DFT results

sodium tin bromide Na2SnBr4 (space group Cmmm), substitutional Pb impurity at the Sn site (Pb(Sn)), substituted fraction x = 1/4 by SevenNet-l3i5 (machine-learned potential) -> substitution energy -0.44 eV
sodium yttrium thallium chloride NaYTl2Cl6 (space group R-3), (11-20) face, 3.8-Å-thick slab by SOGGA -> ionisation energy 6.30 eV